formula, system, method, remark, instantaneous separation r between the projectile and its nearest neighbour at 25.9 fs [Å], instantaneous separation r between the projectile and its nearest neighbour at 30.1 fs [Å], instantaneous separation r between the projectile and its nearest neighbour at 63.8 fs [Å], instantaneous separation r between the projectile and its nearest neighbour at 79.4 fs [Å], instantaneous separation r between the projectile and its nearest neighbour at 94.7 fs [Å], instantaneous separation r between the projectile and its nearest neighbour at 129.8 fs [Å]
"Si(100)-(2×1), with one Br on each dimer atom", "one impact of a neutral 50 eV Ar atom, incident at 75° from the normal, on a line that passes 1.18 Å from Br 2.1 Å above the top and 0.66 Å from Br 2.1 Å above the top, slab at 0 K, depths below the host's highest atom, negative above it", r2SCAN molecular dynamics, "one trajectory, not a mean", 3.19, 3.05, 2.48, 1.85, 2.93, 3.13